Computed values

KSrBi(BO$_{3}$)$_{2}$ (space group P2$_{1}$/m) / r2SCAN+rVV10 / net moment: 0.00 μB/atom
SrPb$_{2}$Cd$_{2}$S$_{3}$F$_{4}$ (space group C2), (102) surface plane / r2SCAN / surface energy: 0.45 J/m2
K$_{2}$CdGeSe$_{4}$ (space group I$\bar{4}$2m) / HSE06 / calculated least direct gap: 2.82 eV / calculated band gap with spin-orbit coupling: 2.54 eV
ZrTaCo4 (space group F-43m) / r2SCAN / shear modulus: 80 GPa / Young's modulus: 212 GPa